Simulation summary

At the DFT (r2SCAN) level, AuCu3-type TmIn3 shows a density of 8.90 g/cm³, an energy above competing phases of -81 meV/atom and a states at Fermi level of 0.48 per eV per atom.
According to DFT (r2SCAN), tetragonal YFe2B2 (space group I4/mmm) has a density of 6.19 g/cm³, an energy above competing phases of 48 meV/atom, a cohesive energy of 5.51 eV/atom and a states at Fermi level of 0.33 per eV per atom.
At the r2SCAN+U+rVV10 level, trirutile nickel tantalate shows a density of 8.48 g/cm³ and an energy above competing phases of -34 meV/atom.
At the r2SCAN+rVV10 level, cubic Zr3GeTe3 (space group I4_132) shows a density of 6.74 g/cm³, an energy above competing phases of -17 meV/atom, a cohesive energy of 5.27 eV/atom and a states at Fermi level of 0.39 per eV per atom.
At the r2SCAN+rVV10 level, orthorhombic Sc2TaN3 (space group Pnma) shows a density of 7.99 g/cm³, an energy above competing phases of 86 meV/atom, a cohesive energy of 7.16 eV/atom and a states at Fermi level of 0.25 per eV per atom.
At the r2SCAN+rVV10 level, tetragonal AgIn3As2Te2 (space group P-4m2) shows a density of 5.80 g/cm³, an energy above competing phases of 10 meV/atom, a cohesive energy of 3.11 eV/atom and a states at Fermi level of 0.00 per eV per atom.
At the r2SCAN+rVV10 level, Li8As2Se (space group Immm) shows a density of 2.81 g/cm³, an energy above competing phases of 35 meV/atom and a cohesive energy of 2.93 eV/atom.
At the r2SCAN+rVV10 level, monoclinic ZrSnO4 (space group P2/c) shows a density of 6.25 g/cm³, an energy above competing phases of 43 meV/atom and a cohesive energy of 6.28 eV/atom.
In the lab, CaZrSi2O7 (C2) shows a density of 3.624 g/cm³ (gittinsite, calculated from cell, X-ray). According to DFT (r2SCAN), gittinsite (CaZrSi2O7) has a density of 3.64 g/cm³, an energy above competing phases of 9 meV/atom and a cohesive energy of 6.71 eV/atom.
According to DFT (r2SCAN), hexagonal Hf3Ta2Ge3C (space group P6_3/mcm) has a density of 12.95 g/cm³, an energy above competing phases of -60 meV/atom, a cohesive energy of 6.82 eV/atom and a states at Fermi level of 0.12 per eV per atom.
According to r2SCANh, triclinic Li16Tl15Zn16NiS32 (space group P1) has a density of 5.28 g/cm³.
According to optB86b-vdW, orthorhombic titanium nitride fluoride (TiNF) (space group Pmmn) has a density of 3.85 g/cm³ and an energy above competing phases of 74 meV/atom.